First-principles data

r2SCAN ΔSCF on HSE06 geometries gives an O atom (bonded to 4 La at 2.32 to 2.63 Å; 5.8 Å into the amorphous La2O3 from the interface) in a stack of amorphous La2O3 on amorphous HfO2 (remark: atoms' shifts narrowly missed their lab check; one small model of the interface) an O 1s chemical shift from the average binding energy in the bulk-like region of the amorphous La$_2$O$_3$ of 0.09 eV.
r2SCAN gives monoclinic P21/c ZrO$_2$ co-doped with La (3.12%) and Nb (3.12%) on the cation sublattice (0 GPa, Zr$_{30}$LaNbO$_{64}$ quasirandom supercell, single configuration) an average clamped static dielectric constant of 21.1, a minimum principal value of the static relative permittivity tensor at fixed strain of 17.1, an intermediate principal static κ at fixed strain of 22.1 and a highest principal component of the static clamped-strain permittivity of 24.1.
ωB97M-V//ωB97X-D3(BJ) gives gaseous SiBr(NMe2)2 (name: bromobis(dimethylamido)silicon) a Si 3p contribution to the orbital occupied by the extra electron at the optimized anion geometry of 34 %, a Si 3s contribution to the orbital occupied by the extra electron at the optimized anion geometry of 23 %, a Br 4p contribution to the orbital occupied by the extra electron at the optimized anion geometry of 18 %, a N 2p contribution to the orbital occupied by the extra electron at the optimized anion geometry of 15 % and an RMS radius of the excess-electron orbital in the relaxed anion of 2.1 angstrom.
ωB97X-D3(BJ) gives gaseous Zr(NEtMe)4 (name: tetrakis(ethylmethylamido)zirconium (TEMAZ)) a zero point energy (ZPE) of 12.036 eV.
r2SCAN + Landauer transport gives the fcc-Al(111)/bcc-Ta(110) (4 ML)/fcc-Al(111) junction (bottom/middle/top, surface cell ratio 6:5:6, ε$_{max}$ = 3.1%, in-plane rotation of close-packed rows between adjacent crystals 19° (lower interface), 19° (upper interface), twin-related leads) (remark: this method missed its lab check on sharp joins of pure metals; an idealized interface) an AR of 1.80 fΩ m², a mean electron reflectivity of 71.9 % and a Landauer conductance divided by cross-sectional area of 0.3999 ×10¹⁵ S/m².
LAK on r2SCAN geometries gives an O atom (bonded to 2 Ga and 1 Zn at 1.83 to 2.04 Å) in amorphous In-Ga-Zn oxide (In:Ga:Zn = 1:3:2) (defect-free, quenched sample 3) (remark: such values missed their lab check; a learned potential made the glass; the sign means little, as η is near 1) a ¹⁷O quadrupole coupling C_Q (eQV_zz/h) of -4.35 MHz.
RPBE//r2SCAN+rVV10 gives the etch step (*F)(*O)TiF3 → the surface without it + TiF4(g) (TiF4 leaving; once the site has reacted with 4 HF) on anatase TiO$_2$(101) without adsorbates (in-plane supercell area: 1.16 nm2) (remark: not checked against measurements; the products lie above the transition state; the saddle covers only part of the step) a barrier height above an intermediate of 0.22 eV and a maximum energy climb along the path through desorption, from any state to a later one of 0.29 eV.
HSE06+rVV10 on r2SCAN+rVV10 geometries gives a lone tungsten (W) atom on free-standing monolayer h-BN with a six-atom vacancy (one ring) singly H-terminated at each of 6 rim atoms (remark: the same calculation in r2SCAN+rVV10 missed its lab check; a lower state that displaces an atom of the sheet isn't counted) a binding energy at the most stable site, relative to the free atom (positive = bound) of 0.42 eV and an energy of the most strongly bound site measured from the adatom state on the pristine sheet of -0.09 eV.
binary-encounter-Bethe (BEB) theory on Hartree-Fock orbitals with an ωB97M-V threshold predicts that gaseous NiCl2(OMe2) (name: dichloro(dimethyl ether)nickel) (remark: not checked against measurements; Hartree-Fock's electronic state may differ from DFT's) has a total electron ionization cross section at 100 eV of 15.2 Å², a total electron ionization cross section at 200 eV of 12.5 Å², a total electron ionization cross section at 500 eV of 7.68 Å² and a total electron ionization cross section at 1000 eV of 4.77 Å².
HSE06 predicts that the Ni interstitial in monoclinic Ga$_2$O$_3$ (in the lowest-energy configuration along its migration path) (remark: a rival form or path lies close; not checked against measurements) has a relaxation volume in charge state +2 with the Fermi level at the valence band maximum of 15.6 Å^3 and a defect relaxation volume in charge state +2 at E$_F$ = E$_{CBM}$ of 30.4 Å^3.
r2SCAN+rVV10 gives acetylacetone (enol) adsorbed on bare molybdenum(110) (1.12 nm² periodic slab model) a d(O_ads–Mo_surf), shortest of 2.04 angstrom, a d(C_ads–Mo_surf), shortest of 2.22 angstrom, a maximum fractional increase in the molecule's C-O bond length upon adsorption of 10 % and a sum of the Bader net atomic charges over the adsorbed molecule of -1.25 e.
harmonic transition-state theory on r2SCAN+rVV10//rev-vdW-DF2 predicts that the dissociation of adsorbed C$_2$H$_5$ into adsorbed CH$_3$CH and H on Ru(10$\bar{1}$1) (remark: the same calculation in rev-vdW-DF2 missed its lab check on barriers) has a log10(k$_f$/s⁻¹) at 200 °C of 11.3, a log10(k$_f$/s⁻¹) at 300 °C of 11.6, a log10(k$_f$/s⁻¹) at 400 °C of 11.9 and a log10 of the reverse rate constant in s⁻¹ at 300 °C, per site at unit coverages of 5.5.
transition-state theory on HSE06-D3(BJ)//r2SCAN+rVV10 predicts that the reaction OH* + PhSH → SPh* + H2O (PhSH = benzenethiol) on amorphous SiO$_2$ film surface with an areal OH density of 4.1/nm² (1.45 nm² surface unit cell, gas-phase pressure of 10 Pa) (remark: r2SCAN+rVV10 missed its lab check on sticking probabilities; one patch of a glass that a learned potential made; the slab has a lower form) has a log10 of the net turnover frequency in s⁻¹ at 150 °C, neglecting competing reactions of -12.2, a log10 of the net turnover frequency in s⁻¹ at 250 °C, neglecting competing reactions of -10.2, a log10 of the net turnover frequency in s⁻¹ at 350 °C, neglecting competing reactions of -9.0 and a log10 of the net turnover frequency in s⁻¹ at 450 °C, neglecting competing reactions of -8.0.
r2SCAN gives Ti on Ge's site in α-quartz GeO2 [P3121] (remark: this charge state isn't settled) a Ti local moment for q = +3 (PAW sphere) of -0.06 μ_B.
HSE06 gives Ag substituting for Si in beta-Si$_3$N$_4$ (lowest-energy configuration for each charge state) (remark: not checked against measurements) a relaxation volume in charge state -1 with the Fermi level at the valence band maximum of 12.7 Å^3 and a defect relaxation volume in charge state -1 at E$_F$ = E$_{CBM}$ of 10.4 Å^3.
B3LYP-D4/C-PCM gives the first intermediate in the cleavage of the Ge–Si bond of the SiGe cluster model GeF$_3$-SiH$_3$ by HF$_2$⁻ in water (3 further explicit waters, etchant at 1 mol/L, associative path; at this point: adduct) a Ge–Si(leaving group) distance of 2.397 angstrom.